Simulation summary

1. Ga₃Al₃P₄As₂ (Cm, #8), Zn_Ga (site 3 of 3), 1 in every 9 substituted: PBEsol substitutional energy 0.88 eV
2. Zn2SiF8 (C2/m), O substituting for F (2-fold site), 1 in 24: TM (remark: doubtful: it includes the strain energy of another functional's geometry) substitutional energy 3.24 eV
3. zinc blende SiGe, Ru_Si, 1 in every 16 substituted: HSE06 (remark: doubtful: it includes the strain energy of another functional's geometry) substitutional energy 1.34 eV
4. TaNb₂Al (P4/mmm, #123), Mo_Ta, 1 in every 8 substituted: r2SCAN substitutional energy 0.04 eV